First-principles data

| formula | symmetry | system | method | remark | result |
|---|---|---|---|---|---|
| c-Si | - | copper interstitial defect (Cu$_\text{i}$), charge 0, spin 1/2, about Td symmetry, nucleus: Si with 4 Si at 2.36 Å, 7.09 Å from the atom with the most spin, mean of 4 alike | HSE | probably depends on the cell's size | atomic spin population (Voronoi partitioning) 0.002 electrons; PAW-sphere s spin population of the atom 0.001 electrons |
| the reaction RuO(cymene)* → RuO* + cymene* on Ru(10-11) | - | cymene: p-cymene | harmonic transition-state theory on r2SCAN+rVV10//rev-vdW-DF2 | the same calculation in rev-vdW-DF2 missed its lab check on barriers; the barrier may be far too high, as the path may not begin at the reactant's lowest pose | log10 of the site-normalized backward rate constant in s⁻¹ at unit coverages, 300 °C 2.6 |
| surface reaction (CH₃)₂NNH₂* → CH₃N(CH₂)NH₂* + H* on the (110) face of molybdenum with 1.1 preadsorbed C6H5CH3 per nm² | - | slab area 1.75 × 10⁻¹⁴ cm² per cell | harmonic transition-state theory on optB88-vdW//rev-vdW-DF2 | the same calculation in rev-vdW-DF2 missed its lab check on clean surfaces' barriers; may be too fast, as any rise to the separated fragments isn't counted | log10 of the rate constant of the forward reaction in s⁻¹ at 200 °C 8.4; log10 of the rate constant of the forward reaction in s⁻¹ at 300 °C 9.1; log10 of the rate constant of the forward reaction in s⁻¹ at 400 °C 9.7 |
| α-quartz SiO$_{2}$ | P3$_{2}$21 | gallium–germanium defect pair (Ga$_\text{Si}$–Ge$_\text{Si}$), charge 0, spin 1/2, about C1 symmetry, nucleus: O with 1 Ge at 1.81 Å and 1 Ga at 2.01 Å, with the most spin | PBEsol on HSE06 geometries | HSE06, which gave the structure, may spread the hole too far | Fermi contact hyperfine coupling a$_{iso}$ of ¹⁷O -18.1 MHz; ¹⁷O anisotropic hfi parameter (A∥ − a)/2 -85.4 MHz; ¹⁷O C$_{Q}$ -6.45 MHz; atomic spin population (Voronoi partitioning) 0.587 electrons |
| the reaction SiH3CH3* → CH3* + SiH3* on Si-terminated NbSi2(10-12) precovered with 3.9 N(CH3)2 per nm² | - | 1.53 nm² cell | rev-vdW-DF2 | not checked against measurements; an adsorbed state may be short-lived | surface reaction energy ΔE, each adsorbate in its own cell -0.13 eV |
| a Ga dangling bond (backed by three N) near the interface of SiO2 on the polar faces of GaN | - | 0.7 Å into the GaN from interface 1, the Ga face, (0001), of GaN against SiO2, total charge 0, reaction: Ga-H → bare Ga + H on a nearby anion | RPBE | one path at one site in one model; more than one step, with one saddle converged; not checked against measurements | forward energy barrier 2.29 eV; activation energy of the reverse reaction 0.54 eV |
| monoclinic ZrO2 | P21/c | F on O's site next to La on Zr's site, charge 0, on the O site with 3 Zr at 2.05 to 2.16 Å | r²SCAN | such values missed their lab check | O 1s E$_{B}$(defective) − E$_{B}$(pristine) in the initial-state picture for an atom 4.9 Å from the defect centre 0.30 eV; O 1s E$_{B}$(defective) − E$_{B}$(pristine) in the initial-state picture for an atom 5.4 Å from the defect centre -0.17 eV |
| In-Ga-Zn oxide (amorphous, 2:1:1 metal atomic ratio) | - | O atom (neighbours Zn at 1.98 Å (which has 5 O), In at 2.07 Å (6 O), In at 2.15 Å (7 O), In at 2.28 Å (6 O)), defect-free, quenched sample 8, 1 eV broadening, energy scale calibrated to ZnO's measured peak | r2SCAN with half a core hole | not checked against measurements; a learned potential made the glass | O K-edge absorption intensity at the top of peak 1 of 2 (as a cross section) 1.18 Mb; peak absorption cross section at the oxygen K edge (2nd peak out of 2) 0.98 Mb |
| amorphous GaZnO_x (Ga/Zn = 1/2) | - | Zn atom (bonded to 4 O; 3.81 Å from the defect) at an O vacancy holding one H (charge +1; as H on metal; the missing O was bonded to 4 Zn; nearest metals Zn at 1.7 Å, Zn at 2.0 Å, Zn at 2.2 Å, Zn at 2.7 Å and Zn at 3.2 Å) | HSE06 on r2SCAN geometries | such values missed their lab check; a learned potential made the glass | ⁶⁷Zn quadrupole coupling C_Q (eQV_zz/h) 29.6 MHz |
| In-Ga-Zn oxide (amorphous, 3:2:1 metal atomic ratio) | - | O atom (bonded to 2 In and 1 Ga; to 2 In and 2 Ga without the defect; 3.14 Å from the defect) at an O vacancy (charge +2; the missing O was bonded to 1 In, 2 Ga and 1 Zn; nearest metals Zn at 2.4 Å, Ga at 2.5 Å, In at 2.8 Å, Ga at 2.9 Å and Ga at 3.5 Å) | HSE06 on r2SCAN geometries | such values missed their lab check; a learned potential made the glass | NQCC C_Q for ¹⁷O 3.79 MHz |
| bare (001) surface of C54-TiSi$_{2}$ | - | Si atom (in C2H6ClSi; bonded to 2 C and Cl, and to Si of the surface) of reacted SiMe2Cl2 (split into C2H6ClSi (on Si and Ti) and Cl (on Ti)), coverage 0.64 per nm² | r2SCAN ΔSCF on r2SCAN+rVV10 geometries | not checked against measurements; the thin slab distorts; the surface is metastable, as it has a lower form; other products may be lower | core-level Si 2p3/2 binding-energy shift (relative to Si bonded to 2 C and 2 Cl in gaseous SiMe2Cl2, after adding the adsorbate-free surface's work function) -3.41 eV; initial-state part of the Si 2p3/2 shift (relative to Si bonded to 2 C and 2 Cl in gaseous SiMe2Cl2, after adding the adsorbate-free surface's work function) -0.72 eV; final-state (screening) part of the Si 2p3/2 shift (relative to Si bonded to 2 C and 2 Cl in gaseous SiMe2Cl2, after adding the adsorbate-free surface's work function) -2.69 eV |
| amorphous InGaO_x (In/Ga = 2/1) | - | Ga atom (bonded to 5 O; 3.99 Å from the defect) at interstitial H (charge +1; as a hydroxyl; nearest metals In at 2.6 Å, In at 2.6 Å, In at 2.8 Å, Ga at 2.8 Å and Ga at 3.0 Å) | r²SCAN | not checked against measurements; a learned potential made the glass; without the cell's charged background, about 0.2 eV higher per unit of positive charge; with the core hole its sign may differ | initial-state Ga 1s binding energy relative to the average for gallium in the defect-free film -0.11 eV; Ga 1s binding energy shift in the initial-state approximation, relative to the same atom without the defect 0.11 eV |
| clean 2×1-reconstructed Si$_{0.25}$Ge$_{0.75}$(001) surface | - | band of the Si-Si stretch of SiH3 bonded to Si (mixed with the motion of the slab's own bonds; one mode per cell) at the reacting site after the step Si2H6(g) → Si2H5* + H* (at the two atoms of one dimer (bare Si and bare Si)), 2.5 nm² cell | GGA-PBEsol | the product may have lower forms | harmonic frequency ω 395 cm⁻¹ |
| gas-phase dissociative ionization e⁻ + GeCl2(NMe2) → GeCl(NMe2) + Cl⁺ + 2 e⁻ | - | - | CCSD(T)//ωB97X-D3(BJ) | not checked against measurements | thermochemical threshold at 0 K 14.79 eV |
| gas-phase oxidative addition of CH$_{3}$OH at Rh(hfac)(CO) to form RhH(CH$_{3}$O)(hfac)(CO) | - | hfac: hexafluoroacetylacetonate | ωB97X-D3(BJ) | - | q(Rh) (Hirshfeld, reactant 1) 0.31 e; second reactant's reacting O–H bond length 0.96 Å; O–H Mayer bond order in the second reactant (reacting bond) 0.98; net atomic charge of O in the second reactant from Hirshfeld analysis -0.26 e |
| the aqueous oxidation of the Ge-H bond of GeH2(SiH3)-H (a cluster model of SiGe) by H2O2 with HF | - | 3 further explicit waters, etchant at 1 mol/L, its parts already together, one-step oxidation | ωB97M-V/C-PCM//B3LYP-D4 | this method missed its lab check; probably too high, as this functional overestimates saddles with a long O-O bond | Gibbs free energy of activation from the separated reactants, Ge–O and H–O forming, Ge–H and O–O breaking, H transferred, T = 25 °C 161.2 kJ/mol |